When an ordered monolayer of the alkyne C14H26 (R-C≡CH → RCC* + ½ H2, R = dodecyl) on clean tantalum (110) surface (4.35 molecules per square nanometre, with 1 in the computational cell) is calculated with optB88-vdW on rev-vdW-DF2 geometries (remark: not checked against measurements), the reaction energy per molecule (from the uncoated surface and the gas, negative if favourable) is -5.09 eV.
When a single Ir adatom on monolayer 1T-SnS2 is calculated with HSE06+D3(BJ)//r²SCAN+rVV10 (remark: the same calculation in r2SCAN+rVV10 missed its lab check on metal adatoms), the adsorption energy from the free atom (negative if bound) is -5.410 eV.
We ran GGA-PBEsol on hydrogen diffusion along the CSL heterointerface of Mo(110) and Ti-terminated TiN(111) (lattices matched 14:13 by surface cells, in-plane rotation 0.8°, TiN lattice strained to fit by 0.2% and -2.7%) (remark: the same calculation in r2SCAN missed its lab check; an idealized interface) and found that its migration barrier of the interstitial H (along [-111]) is 0.66 eV and its migration barrier of the interstitial H (along [1-12]) is 0.66 eV.
We ran r²SCAN+rVV10 on Pd_4 on clean rutile TiO₂(110) (unreacted on the surface) (remark: this method missed its lab check; depends on the slab's thickness) and found that its energy of the heaped or upright form less the flat-lying form is 0.06 eV.